vdW-DF-C09 run on KFeO6Br (space group P312), at 5 GPa finished: magnetization M = 0.2 μB/atom
LDA+SOC run on PuPd2Si2 (space group I4/mmm), +1.6% biaxial strain in the (110) plane finished: magnetization M = 0.0 μB/atom
mTASK run on Fe2PtCo3Ir2 (space group Pmmm, orthorhombic) finished: magnetization M = 1.8 μB/atom
DFT (r2SCAN) run on Mo8Co (space group I4/mmm, tetragonal) finished: magnetization M = 0.3 μB/atom
OFR2 run on MnCo7 (space group Fm-3m), +1% biaxial strain in the (110) plane finished: magnetization M = 1.8 μB/atom
DFT (r2SCAN) run on MnFeAu4Ga2 (space group P4/mmm, tetragonal), lattice parameters set to MnFePt4Ga2 values finished: magnetization M = 0.9 μB/atom
r2SCAN+rVV10 run on BaNiO3 (space group Pm-3m) finished: magnetization M = 0.3 μB/atom
rMS-RPBEl run on Mn3B4 (space group Immm), +2% biaxial strain in the (010) plane finished: magnetization M = 0.9 μB/atom
AM05 run on B2 MnRh, ↑↑↓ spin order finished: magnetization M = 0.7 μB/atom
DFT (r2SCAN) run on FeRh2In (space group Pm-3m) finished: magnetization M = 1.1 μB/atom
HSE03 run on TiMnIrRu (space group P4/nmm) finished: magnetization M = 1.1 μB/atom
DFT-PBEsol run on Rb2AgHoF6 (space group I4/m, tetragonal) finished: magnetization M = 0.4 μB/atom
DFT (r2SCAN) run on LaFeO3 (space group Imma) finished: magnetization M = 1.0 μB/atom [experimental value: LaFeO3 (orthorhombic perovskite, Pnma): saturation moment per atom 0.0088 μB (single crystal, in a saturating field, weak ferromagnetic moment of canted antiferromagnet, bulk)]
hybrid DFT (HSE06) run on NbMn2Te6 (space group C2/m) finished: magnetization M = 0.5 μB/atom
MGGAC run on Mn2Ta5 (space group I4/mmm, tetragonal) finished: magnetization M = 0.8 μB/atom
DFT (r2SCAN) run on Ni7Ag4 (space group C2/m, monoclinic), lattice parameters set to Pt7Ag4 values finished: magnetization M = 0.4 μB/atom